At the PBEsol level, AlB2-type CrB2 shows an a of 2.956 angstrom, a theoretical density of 5.511 g/cm³, a ⟨dNN⟩ of 1.888 angstrom, a minimum distance from B to its nearest neighbors of 1.707 angstrom and a maximum first-shell B–neighbour separation r_max of 1.707 angstrom. Experimentally, it has a = 2.973 Å (hexagonal) and a density of 5.2 g/cm³ (theoretical density).